Simulation summary

[r²SCAN+rVV10 with HSE06 band edges] hexagonal BN(0001)/rhombohedral GeTe(11-20) heterojunction: hole barrier from BN into GeTe = -2.29 eV, electron barrier from GeTe into BN = 2.52 eV
[r²SCAN+rVV10] 6H SiC(0001)B on ScCl3(0001): interfacial work of separation = 0.285 J/m2, shortest film–substrate distance = 2.56 Å, interface dipole (ID) = 0.432 eV